| Formula | Symmetry | Theory | Density of electronic states g(E) within roughly 0.2 eV on either side of the Fermi level [states/eV per atom] | Shear modulus (VRH average) [GPa] | Hill-averaged Young's modulus [GPa] | Poisson's ratio (Voigt–Reuss–Hill average) | Longitudinal sound velocity v_l (polycrystalline) [km s⁻¹] | Transverse sound velocity v_t of the polycrystalline aggregate [km s⁻¹] |
|---|---|---|---|---|---|---|---|---|
| Ta5Pt | Cmmm | PBEsol | 0.680 | 82.96 | 222.2 | 0.339 | 4.373 | 2.159 |